Computed values

non-crystalline InGaZnO4 formed by cooling at 3 kelvin per picosecond, O atom (of a hydroxyl; neighbours Ga at 1.84 Å (which has 4 O), In at 2.12 Å (5 O); H at 1.004 Å; 1.0 Å from the defect) at interstitial H (charge +1; as a hydroxyl; nearest metals Ga at 2.4 Å, In at 2.6 Å, Zn at 2.7 Å, Zn at 2.7 Å and Ga at 2.9 Å)
functional: LAK ΔSCF on r²SCAN geometries
remark: a learned potential made the glass; without the cell's charged background, about 0.2 eV higher per unit of positive charge
ΔE_B(O 1s) with respect to the pristine-film O average: 1.48 eV